Simulation summary

At the one-shot HSE06 on r2SCAN+rVV10 orbitals and geometries level, a free-standing (100) slab of polar orthorhombic (Pca21) Hf0.5Zr0.5O2 with 6 cation layers (polar axis c, Hf and Zr in alternate planes, 1×2 cell, bare, doped with 1 Ba for Hf and 1 O vacancy per 51 Å² cell, dopants in the middle layers) (remark: not checked against measurements) shows a solution energy (taking up rock-salt BaO and giving off monoclinic HfO2) of 1.567 eV per Ba.